Computed values

With r2SCAN+rVV10, we obtain for AsGaSeSi (space group P3m1) (calculated at 600 K) a lattice heat conductivity of 12 W/m-K, a κ$_L$ (isotopically pure) of 12 W/m-K, a lattice contribution to the thermal conductivity with 100 nm grains of 6.6 W/m-K, a phononic thermal diffusivity of 6.9 mm²/s, an isochoric heat capacity per unit volume of 1.69 MJ/(m³ K) and an anharmonic phonon line width in % of frequency (heat-capacity-weighted average) of 1.3.